DFT results

r²SCAN gives a (10-10) slab of CuNiSr2 [P63/mmc] (3.6 Å thick) a mean nearest-neighbor separation of 2.607 Å, a slab thickness d between the centres of the outermost atoms of 3.160 Å and a min. internuclear distance of 2.358 Å.

MACE-MPA-0 (machine-learned potential) predicts that Cu3ScIn2O6 [C2/m] has a cell volume per atom of 14.0 A^3/atom.

B1WC predicts that quartz (silica) [P3221] has a calculated widest gap in the density of states around EF of 7.557 eV and a calculated HOMO-LUMO gap of 7.557 eV. Experimentally, SiO2 (P3221) has a band gap of 9.0 eV (quartz, approximate).

r²SCAN gives Zn6Cd2SeSTe6 [Cm] a cell volume per atom of 28.2 A^3/atom.